First-principles data

We ran r2SCAN+SOC on p-type carriers in Ni5La2C3 [P4/mbm, No. 127] (remark: The undoped crystal's own electrons and holes change the coefficient by 10 μV/K or more up to 10²¹ per cm³ at 300 K, up to 10²¹ at 600 K and up to 10²¹ at 900 K, and the second set's often at heavier doping and lower temperature too. Those values hang on the overlap, and on giving electrons and holes the same relaxation time. r2SCAN can close a real gap) and found that its thermoelectric power (TEP) at 300 K with doping of 1e+18 per cubic centimetre is 45 μV/K, its thermoelectric power (TEP) at 300 K with doping of 1e+19 per cubic centimetre is 46 μV/K, its thermoelectric power (TEP) at 300 K with doping of 1e+20 per cubic centimetre is 52 μV/K and its thermoelectric power (TEP) at 300 K with doping of 1e+21 per cubic centimetre is 68 μV/K.
We ran r2SCAN on CaRb2H4 [I4/mmm, No. 139] and found that its E_hull is 4 meV per atom, its cohesive energy per atom is 2.28 eV/atom and its mass density is 2.41 g/cm^3.
When p-type carriers in tin(IV) selenide [R-3m, No. 166] is calculated with r2SCAN+SOC (remark: The undoped crystal's own electrons and holes change the coefficient by 10 μV/K or more up to 10¹⁹ per cm³ at 600 K and up to 10²⁰ at 900 K, and the second set's often at heavier doping and lower temperature too. Those values, of which some even have their sign reversed, hang on the gap, and on giving electrons and holes the same relaxation time. r2SCAN usually makes a gap too narrow. HSE06 gives these bands a gap of 0.95 eV), the max. power factor/τ (T = 300 K) is 66 ×10¹⁰ W/(m K² s), the max. power factor/τ (T = 600 K) is 110 ×10¹⁰ W/(m K² s) and the max. power factor/τ (T = 900 K) is 140 ×10¹⁰ W/(m K² s).
We ran r2SCAN and HSE06 on AlMnGd3S7 [P63, No. 173] and found that its highest longitudinal-optic (LO) polar mode frequency is 496 cm⁻¹.